With DD-PBE0 on HSE06 geometries, we obtain for a La–Al defect pair (La$_{Hf}$–Al$_{Hf}$) in monoclinic hafnium oxide (charge -1, spin 1/2, about C1 symmetry, nucleus: Hf with 7 O at 2.02 to 2.32 Å, 2.13 Å from the atom with the most spin) (remark: this charge is never the stable one; the isotropic part lacks core polarization) an isotropic hyperfine coupling constant of ¹⁷⁷Hf of -22.6 MHz and a ¹⁷⁷Hf dipolar HFC A$_{dip}$ (A∥ = A$_{iso}$ + 2A_dip) of -0.70 MHz.